First-principles data

formula	symmetry	functional	average volume per atom [Å³ per atom]
Ru7Co	Fm-3m	DFT-PBEsol	13
ordered HfSi₁.₂₅Ge₀.₇₅	Cm, No. 8	PET-OMat-S (machine-learned potential)	17
Fe₅PtZnNi₃	P4mm, No. 99	N12	12
PbZnTe₂	R3m, No. 160	r2SCAN+D3(BJ)	35
ordered Hf₀.₂₅Ti₀.₇₅Si	Pmmm, No. 47	DFT-r2SCAN	15
Hf₃GeO₈	I4̄2m, No. 121	DFT-PBEsol	11
Ti₂WSi₃C₆	P3m1, No. 156	PET-OMat-S (machine-learned potential)	12
NbVO₄	Pmc2₁, No. 26	DFT-PBEsol	12